DFT results

HgS in R3m; r²SCAN; Hill-averaged shear modulus GH 14.53 GPa; Hill-averaged Young's modulus 40.25 GPa; C11 79.59 GPa; C12 51.51 GPa; C13 43.22 GPa; C33 89.54 GPa
Fr4HgP2 in R-3m, #166; PET-MAD-S 1.6 (machine-learned potential); Hill-averaged shear modulus GH 6.90 GPa; Hill-averaged Young's modulus 18.22 GPa; C11 26.93 GPa; C12 12.93 GPa; C13 9.26 GPa; C33 36.36 GPa